DFT results

Q: What does DFT (r2SCAN) give for V8Pt in I4/mmm, no. 139?
A: The a is 8.895 Å, the c-axis lattice parameter is 3.044 Å, the ρ_calc is 8.310 g/cm³ and the mean nearest-neighbour distance is 2.553 Å.

Task: estimate the PBE0-1/3 result for GaAl3Sb3As in Pmm2, no. 25 (+0.75% biaxial strain in the (100) plane) (remark: without LO-TO splitting).
Answer: highest Γ-point phonon frequency 354 1/cm

Task: estimate the optB88-vdW result for MoPtAl2 in P4/mmm, no. 123.
Answer: average volume per atom 15.1 Å^3/atom

Task: estimate the hybrid DFT (HSE06) result for Rb2InBiBr5Cl in P1, no. 1.
Answer: computed band-gap energy 2.36 eV